Computed values

DFT-PBEsol run on In₂GaAs₃ (space group P3m1, trigonal), Ga_In⁰ center (site 2 of 2), 24-atom simulation cell finished: average outward relaxation of the first-neighbor shell around the defect = -0.127 Å, largest displacement of a host atom = 0.144 Å
DFT-PBE run on CdSiO₃ (space group C2/m, monoclinic), (100) facet, 20.2 Å slab finished: surface energy per unit area = 0.08 J/m²